First-principles data

Cs2Al2BiAsH2 (space group P3m1, no. 156), superlattice period 2 + 2
functional: AM05
remark: doubtful: the gap is so narrow that the bands may be crossed or inverted
computed E_gap: 0.02 eV

Nb2C (space group P-3m1, no. 164)
functional: HSE06
computed E_gap: 0.00 eV
expt.: NbC0.5 (alloy, orthorhombic): band gap = 0 eV (a metal, no gap)

NbVC2 (space group P4/mmm, no. 123), superlattice period 1 + 1
functional: SevenNet-l3i5 (machine-learned potential)
Hill-averaged shear modulus G_H: 157.7 GPa
VRH Young's modulus: 405.2 GPa
Poisson's ratio from the Hill-averaged bulk and shear moduli: 0.285
v_L (polycrystal): 8.865 km s⁻¹
transverse wave speed c_T in a polycrystalline solid: 4.859 km s⁻¹
Debye temperature from elastic wave velocities: 738.0 K

FePt4Pd3 (space group I4/mmm, no. 139)
functional: PBEsol
spin polarization near E_F: -13.67 %
maximum local spin moment: 3.210 μB

Ta3Fe2 (space group I4/mmm, no. 139)
functional: HSE06
remark: doubtful: it includes the strain energy of another functional's geometry
ΔH_f: 0.08 eV per atom

γ-MoC (space group P-6m2, no. 187)
functional: HSE06
average DOS within approximately ±0.4 eV of the Fermi level: 0.163 states/eV per atom

RhCo4 (space group I4/m, no. 87)
functional: MACE-MPA-0 (machine-learned potential)
ΔH_f: 0.04 eV per atom

AgLaPd2Al2 (space group P-3m1, no. 164)
functional: SevenNet-l3i5 (machine-learned potential)
ΔH_f: -0.71 eV per atom